DFT results

rearranged form of fluorinated monoclinic HfO2(-111), with F, then modified (O replaced by 2 F: 4.6 per nm²), recoil ejection of HfF4 from the surface, whole-group outward normal kick of HfF4 (shared ligands counted), surface bonds 2 Hf-F + 2 F-Hf, Hf depth 1.26 Å below the highest atom, 1.31 nm² cell at 0 K by r2SCAN molecular dynamics (remark: not checked against measurements; may be off, as the trajectory didn't conserve energy well; the threshold for a recoil of one of its atoms alone could be quite different) => recoil energy threshold 4.23 eV, threshold recoil energy normalized to the frozen-atom removal energy 0.72